| Crystal | Space group | Case | Method | Remark | Isotropic HFCC of magnesium-25 [MHz] | Anisotropic ²⁵Mg hyperfine coupling constant b (A∥ = a + 2b) [MHz] |
|---|---|---|---|---|---|---|
| MgO | Fm-3m | B on Mg's site next to N on O's site, charge +1, spin 1/2, about Cs symmetry, nucleus: Mg with 5 O at 2.04 to 2.13 Å and 1 N at 2.25 Å, 2.25 Å from the atom with the most spin, mean of 2 alike | r2SCAN on HSE06 geometries | this charge is never the stable one; the isotropic part lacks core polarization | 2.06 | -0.58 |